Calculated properties

According to DFT (PBEsol), the (101̄0) face of tantalum hemicarbide (Ta₂C) in P3̄1m, No. 162 (film 10.9 angstroms in thickness) has a workfunction of 3.9 eV.

According to MGGAC, the (10-10) surface of Ti3Al in P63/mmc (14.8 Å film) has a workfunction of 3.5 eV.

According to HSE06 hybrid DFT, the (001) surface of IrAg2Zn8 in Immm (11.3 Å film) has a workfunction of 4.0 eV.

According to HSE06 hybrid DFT, Cu₄Pt₃ (1 0 0) in I4/mmm, No. 139 (film 4.1 angstroms in thickness) (remark: doubtful) has a workfunction of 4.9 eV.

According to HSE12, Mo₅Nb₆Pt (0 0 1) in Immm, No. 71 (film 13.5 angstroms in thickness) has a workfunction of 4.6 eV.

According to r2SCAN meta-GGA, MgRhZr (1 0 0) in Pnma, No. 62 (film 11.1 angstroms in thickness) has a workfunction of 3.7 eV.

According to DFT-LDA, AlBaFGe (1 0 1) in P4/nmm, No. 129 (film 15.5 angstroms in thickness) (remark: doubtful) has a workfunction of 2.0 eV.

According to r2SCAN meta-GGA, the (110) surface of Ti2TaMn3 in P4/mmm (8.4 Å film) (remark: doubtful) has a workfunction of 4.6 eV.

According to r2SCAN meta-GGA, the (001) surface of NaOsO3 in Pnma (10.6 Å film) has a workfunction of 4.7 eV.

According to rev-vdW-DF2, the (110) surface of MgW4Ir5 in P4/mmm (7.9 Å film) has a workfunction of 5.1 eV.

At the DFT-LDA level, the (101) surface of CoNbGe2 in P4/nmm (13.5 Å film) shows a workfunction of 5.0 eV.

According to DFT-LDA, Al₃Fe₄ (0 0 1) in I4/mmm, No. 139 (film 9.8 angstroms in thickness) has a workfunction of 3.8 eV.

At the rev-vdW-DF2+U level, MgTm (1 1 0) in Pm3̄m, No. 221 (film 5.4 angstroms in thickness) shows a workfunction of 3.5 eV.

At the HLE17 level, the (1 1 0) face of americium phosphide (AmP) in Fm3̄m, No. 225 (film 6.0 angstroms in thickness) shows a workfunction of 4.1 eV.

At the HSE12 level, a sheet of S₄SnTa in C2/m, No. 12 (5-layer-thick film) (remark: doubtful) shows a workfunction of 5.8 eV.

According to HSEsol, CaCoIrSi₂ (1 0 0) in I4̄m2, No. 119 (film 4.0 angstroms in thickness) (remark: doubtful) has a workfunction of 4.1 eV.

At the HSE06 hybrid DFT level, a (101) film of IrNb (approximately 9 Å thick) shows a workfunction of 4.6 eV.

According to r2SCAN meta-GGA, AgBaSn (0 0 1) in P2₁3, No. 198 (film 14.5 angstroms in thickness) has a workfunction of 3.3 eV.

According to rVV10, a sheet of Mo₄ReS₈Se₂ in Cm, No. 8 (1-layer) has a workfunction of 4.3 eV.

According to DFT (PBEsol), the (101) surface of HfVAu4 in P4/mmm (6.4 Å film) has a workfunction of 4.8 eV.

According to HISS, CoPdSb₂ (101̄0) in P3̄m1, No. 164 (film 6.8 angstroms in thickness) has a workfunction of 4.7 eV.

At the r2SCAN meta-GGA level, C₄Hf₂NbW (0 1 0) in C2/m, No. 12 (film 7.9 angstroms in thickness) shows a workfunction of 3.5 eV.

At the r²SCAN+rVV10 level, the (110) surface of ThNiPb in F-43m (7.0 Å film) shows a workfunction of 3.6 eV.

At the BEEF-vdW level, the (110) surface of IrPdCuGa in F-43m (8.4 Å film) shows a workfunction of 5.1 eV.